Simulation summary

Task: estimate the r²SCAN ΔSCF on r²SCAN+rVV10 geometries result for a surface Al atom (bonded to 3 N, and to S of the adsorbate; 1.7 Å below the adsorbate-free surface's top heavy atom) beside intact adsorbed H2S on AlN(0001) with 75% F coverage relative to the top-layer Al sites (surface concentration Γ = 1.00 nm⁻²) (remark: its lab check passed, but had no case like this; the slab has an unscreened polarization field; a bond of the surface opens).
Answer: final-state contribution to the Al 2p3/2 core-level shift relative to the substrate peak 0.06 eV